Calculated properties

We ran rev-vdW-DF2//r2SCAN+rVV10 on the reaction SiH4(g) → SiH3* + H* (dissociative adsorption; SiH3 goes to the Sn atom and H to the Ge atom) at neighbouring atoms of two dimers in one row (bare Ge and bare Sn) on 2×1 reconstruction of the clean Ge(001) surface (lateral cell area of 2.56 nm²) (remark: r2SCAN+rVV10 missed its lab check on barriers) and found that its activation barrier relative to the adsorbed state is 0.74 eV, its ΔE‡ measured from the infinitely separated reactants is 0.46 eV, its reverse reaction barrier is 1.09 eV and its energetic span of the reaction path (largest rise from any state to a later one) is 0.74 eV. When the reaction O-H* + TiCl4 → O-TiCl3* + HCl (first ligand exchange) on hydroxylated m-ZrO$_{2}$($\bar{1}$11) (4.5 bridging OH nm⁻²) (lateral cell area of 1.33 nm²) is calculated with r2SCAN+rVV10 (remark: this method missed its lab check on barriers), the activation barrier relative to the adsorbed state is 0.84 eV, the ΔE‡ measured from the infinitely separated reactants is -2.03 eV, the reverse activation energy from the adsorbed products is 0.36 eV and the energetic span of the reaction path, desorption included (largest rise from any state to a later one) is 0.93 eV. We ran rev-vdW-DF2//r2SCAN+rVV10 on the reaction SiHCl3(g) → SiHCl2* + Cl* (dissociative adsorption; the two halves go to the two atoms of one dimer) at whichever two nearby dimer atoms give the lowest path (bare Si and bare Si) on biaxially strained (−1.5%) clean Si(001)-(2×1) (lateral cell area of 2.29 nm²) (remark: r2SCAN+rVV10 missed its lab check on barriers) and found that its activation barrier relative to the adsorbed state is 0.18 eV, its ΔE‡ measured from the infinitely separated reactants is -0.22 eV, its reverse reaction barrier is 2.05 eV and its energetic span of the reaction path (largest rise from any state to a later one) is 0.18 eV. When the ligand transfer O* + CF4 → O-CF3* + F*, which hands F to a top Mo atom (originally bonded to 6 O) on α-MoO$_{3}$ (010), clean surface (A = 1.29 nm² per surface cell) is calculated with ωB97M-V//r2SCAN+rVV10 (remark: not checked against measurements; the slab may be too thin), the activation barrier relative to the adsorbed state is 3.51 eV, the relative energy of the transition state, with the separated reactants as zero is 3.30 eV, the E$_{a}$,rev is 2.72 eV and the effective barrier, defined as the largest rise from any state to a later state is 3.51 eV. We ran r2SCAN+rVV10 on the reaction O-Hf(C5H5)(NMe2)2* + MeOH → O-Hf(C5H5)(NMe2)(OMe)* + HNMe2 (co-reactant's ligand exchange; following O-H* + HfCp(NMe2)3 → O-Hf(C5H5)(NMe2)2* + HNMe2; the grafted Hf is bonded to one O of the surface) on α-cristobalite SiO$_{2}$(101) terminated by 4.9 non-geminal single silanol groups per nm² (lateral cell area of 1.63 nm²) (remark: this method missed its lab check on barriers; a higher saddle may lie on the way; a lower path may exist; the saddle covers only part of the step) and found that its activation barrier relative to the adsorbed state is 0.54 eV, its ΔE‡ measured from the infinitely separated reactants is -0.30 eV and its reverse activation energy from the adsorbed products is 0.48 eV. We ran rev-vdW-DF2//r2SCAN+rVV10 on the reaction C3H9OSi* + H2O → C3H10OSi + OH* at a full inhibitor layer of (dimethylamino)trimethylsilane (bound by SiMe3(NMe2) + H* → SiC3H9* + C2H7N; 2.5 per nm²) on non-crystalline HfO$_{2}$ with 6.7 surface OH groups per square nanometer (slab cell with a surface area of 1.19 nm²) (remark: r2SCAN+rVV10 missed its lab check on layers' densities and losses; one patch of a glass that a learned potential made) and found that its activation energy from the adsorbed state is 0.99 eV, its transition-state level, with the zero of energy at the separated reactants is 0.14 eV, its reaction energy to the adsorbed products, relative to the separated reactants is -0.17 eV, its reaction energy to the fully separated products, referenced to the separated reactants is 0.45 eV and its desorption energy of the gaseous by-product is 0.62 eV. When the reaction Si-O + HF → Si-F + H-O of one molecule with one Si-O bond in borophosphosilicate glass with three B and two P to 14 Si (modelled as Si28B6P4O75) (at the bond with the lowest transition state found) is calculated with PBE0-D3(BJ) on r2SCAN+rVV10 geometries (remark: barely checked against measurements; the glass is a bond-switching model; probably about 0.2 eV too low, to judge by coupled cluster on molecules), the activation energy relative to the molecule's lowest-energy state next to the bond is 0.91 eV. We ran RPBE//r2SCAN+rVV10 on the reaction C2H4(g) → C2H4* (addition to dangling bonds; one C atom bonds to each site) at the two atoms of one dimer (bare Ge and bare Ge) on 2×1 reconstruction of the clean Si(001) surface (lateral cell area of 2.36 nm²) (remark: r2SCAN+rVV10 missed its lab check on barriers) and found that its activation barrier relative to the adsorbed state is 0.26 eV, its ΔE‡ measured from the infinitely separated reactants is 0.10 eV and its reverse reaction barrier is 0.72 eV.